We ran r²SCAN on ZnCuZrHf [P4mm] and found that its calculated band gap E_g is 0.00 eV. We ran HSE06 on KAlVCl6 [P-31c] and found that its max. abs. magnetic moment per V atom (within atomic spheres) is 2.49 Bohr magnetons. When PtSrSbO6 [P312] is calculated with r²SCAN, the magnitude of the Pt spin magnetic moment with spin-orbit coupling is 0.25 Bohr magnetons and the total m_s (with SOC) is 0.80 μB per formula unit. When SnCrCuSe4 [Imma] is calculated with r²SCAN, the mean atoms-in-molecules (AIM) charge on Cu is 0.48 e, the mean atoms-in-molecules (AIM) charge on Cr is 1.27 e, the mean atoms-in-molecules (AIM) charge on Sn is 1.36 e and the mean atoms-in-molecules (AIM) charge on Se is -0.78 e. When Al3Ga2Sr2Ba [P63/mmc] is calculated with r²SCAN, the average atomic basin volume of barium from Bader analysis is 30.3 Å3, the average atomic basin volume of strontium from Bader analysis is 20.5 Å3, the average atomic basin volume of gallium from Bader analysis is 35.5 Å3 and the average atomic basin volume of aluminum from Bader analysis is 22.4 Å3. When Li3PaSn2Te6 [C2/m] is calculated with HSE06, the calculated band gap E_g is 1.09 eV. When Al10Ag2Sr [Fmmm] is calculated with r²SCAN, the calculated band gap E_g is 0.00 eV. We ran r²SCAN on CoSc3 [Pnma] and found that its 400–700 nm absorption cross section per volume of a sphere in water in the small-particle limit is 14 μm²/μm³ and its 700–1350 nm absorption cross section per volume of a sphere in water in the small-particle limit is 4.9 μm²/μm³.